Simulation summary

CdCuO2 (P4/mmm) by vdW-DF-C09 → computed E_gap 0.00 eV
Al3InN4 (Cm), +1.5% uniaxial strain along [010] by DFT (PBEsol) → computed E_gap 2.27 eV
lead fluorosilicate (R-3), -0.5% (10-10) biaxial strain by HSE06@PBE → computed E_gap 7.24 eV
BiSbTe3, sheet by DFT-LDA → computed E_gap 0.76 eV
TiSnS4 (I-4m2), 4.5 GPa by HSE06 hybrid DFT → computed E_gap 1.07 eV
CoAuSn2 (P-3m1) by DFT (PBEsol) → computed E_gap 0.00 eV
GST124, two-dimensional structure by HSE06@PBE → computed E_gap 0.65 eV
Ge2V3C3Sn2 (P3m1), on the lattice of Ge2Si3C3Sn2 by DFT (PBE) → computed E_gap 0.00 eV
PdPt (P-3m1), constrained to the PdNi lattice by DFT (PBE) → computed E_gap 0.00 eV
BaCaSn2O6 (P4/mmm) by HSE06@PBE → computed E_gap 3.56 eV
wurtzite AlP (P63mc), at 1.5 GPa by PBE0@PBE → computed E_gap 3.31 eV; vs experimental value: AlP (zincblende, F-43m) at ambient pressure: band gap = 2.45 eV (298 K, indirect)
A15 Zr3Au, -1% (110) biaxial strain by DFT (PBE) → computed E_gap 0.00 eV; vs experimental value: unstrained Zr3Au (Pm-3n): band gap = 0 eV (a metal, no gap)